Computed values

- tetragonal Ca5Ge3H (space group I4/mcm, no. 140), neutral point defect V_{H}, pure-element reservoirs, 36-atom supercell: r2SCAN formation energy 0.74 eV
- Zr2TaS6, neutral point defect V_{Zr} in a sheet, pure-element reservoirs, 27-atom supercell: mBEEF (remark: doubtful: it includes the strain energy of another functional's geometry) formation energy 6.15 eV
- hexagonal MgY2N (space group P63/mmc, no. 194), neutral point defect Y_{Mg}, pure-element reservoirs, 32-atom supercell: PBEsol formation energy 0.05 eV
- Cu3SbSe4 (space group P-43m), neutral Sb vacancy, 32-atom cell, from the pure elements: r2SCAN formation energy 1.95 eV
- tetragonal Sr2AgCu3P4 (space group P-4m2, no. 115), neutral point defect Ag_{P} (site 1 of 3), pure-element reservoirs, 30-atom supercell: LDA (remark: doubtful: it includes the strain energy of another functional's geometry) formation energy 0.42 eV
- monoclinic In5AlAsSb5 (space group Cm, no. 8), neutral point defect V_{Sb} (site 3 of 5), pure-element reservoirs, 36-atom supercell: r2SCAN+SOC (remark: doubtful: it includes the strain energy of another functional's geometry) formation energy 3.07 eV
- Ba3Se2Po (space group P-3m1), neutral Se-on-Po antisite, 24-atom cell, from the pure elements: PBEsol formation energy -0.97 eV
- monoclinic Sr3Ga3Al2 (space group P21/m, no. 11), neutral point defect V_{Al}, pure-element reservoirs, 32-atom supercell: r2SCAN+SOC (remark: doubtful: it includes the strain energy of another functional's geometry) formation energy 1.50 eV